Simulation summary

HSE gives ordered YAgSe0.5S0.5Te (Cm) (remark: doubtful: it includes the strain energy of another functional's geometry) a formation energy referenced to the R-3m phases of YAgSeTe and YAgSTe of 9.280 meV/atom.